Calculated properties

Task: estimate the DFT-HSE06 result for Bi2AlGaO6 [R3, No. 146] (remark: doubtful: it includes the strain energy of another functional's geometry).
Answer: energy of mixing ΔE_mix (reference states: BiGaO3 and BiAlO3, both in space group R3c) 5.376 meV per atom